crystal & theory & remark & harmonic average of the effective mass of holes over crystal directions [m₀] \\
\hline
nitronium nitrate (dinitrogen pentoxide) & r2SCAN+D3(BJ) & doubtful & 3.193 \\